First-principles data

compound  space group  case  measured  theory  remark  result
AsBa2NSr  P4/mmm, no. 123  -  -  HISS+SOC  -  calculated direct band gap 0.693 eV; direction-averaged hole mass m_h (harmonic mean) 0.425 mₑ
AlB2GaP4  Pm, no. 6  -  -  r2SCAN meta-GGA  -  formation energy from the elements -0.26 eV/atom
Ga2MgSb4Si  I-42m, no. 121  -  -  DFT (PBEsol)  -  lowest optical phonon frequency at Γ (imaginary shown as negative) 46.15 cm-1
AlN (aluminum nitride)  -  -  a = 3.112 Å (wurtzite, 300 K), density = 3.26 g/cm³ (wurtzite, 300 K)  r2SCAN meta-GGA  -  lattice constant a 3.107 Å; lattice parameter c 4.979 Å; theoretical density 3.271 g/cc; average distance from each atom to its closest neighbor 1.888 Å; average distance d_avg from N to the 4 nearest atoms 1.891 Å
AlAsO4  F-43m  -  -  DFT (PBEsol)  -  G_Hill 30.85 GPa; Hill Young's modulus E_H 84.51 GPa; elastic stiffness coefficient c11 129.4 GPa; elastic stiffness coefficient c12 97.39 GPa; elastic stiffness coefficient c44 47.74 GPa; Hill-averaged Poisson ratio 0.370
Ge2SeTe  R3m, no. 160  [1-100] axis strained uniaxially by -1.5%  -  r2SCAN+rVV10  -  lattice parameter c 24.08 Å; theoretical density 5.466 g/cc; average distance from each atom to its closest neighbor 2.660 Å; minimum first-shell coordination distance d_min of Ge 2.584 Å; first-shell Ge bond distance (max.) 2.754 Å; average transverse strain 0.592 %
Mo2O3 (molybdenum(III) oxide)  R-3c, no. 167  [11-20] axis strained uniaxially by +1%  -  r2SCAN meta-GGA  -  lowest optical phonon frequency at Γ (imaginary shown as negative) 236.2 cm-1
AuLi3  Fm-3m, no. 225  -  -  WC  -  formation energy from the elements -0.39 eV/atom
FLaO2Pb  P2_1/m, no. 11  -  -  HSE06 hybrid DFT  -  CBM effective mass 0.89 mₑ
AlMnNiPt  F-43m, no. 216  -  -  DFT (PBEsol)  without LO-TO splitting  maximum zone-center phonon frequency (no LO-TO splitting) 294 cm-1
C2H3AgClN  P2_1/m, no. 11  -  -  rVV10  -  formation energy from the elements -0.12 eV/atom
B8 aluminum phosphide  -  external pressure of 2 GPa  -  HSE06 hybrid DFT  -  mean atomic volume 15.6 Å^3/atom
Cu2GeTe3 (copper germanium telluride)  Imm2, no. 44  +1% biaxial strain parallel to (010)  -  DFT-LDA  -  N(E) within ~0.2 eV of E_F 0.198 states/eV per atom
LaNiO2  P4/mmm, no. 123  -1.6% biaxial strain parallel to (001)  -  LDA+U  doubtful  lowest optical phonon frequency at Γ (imaginary shown as negative) 59.89 cm-1
Ni2PtRuSi2  P4mm, no. 99  -  -  MVS  -  N(E) within ~0.2 eV of E_F 0.627 states/eV per atom
AlNbRu  Cmcm, no. 63  in the unit cell of ZrRuAl  -  HSE06 hybrid DFT  -  calculated electronic band gap 0.00 eV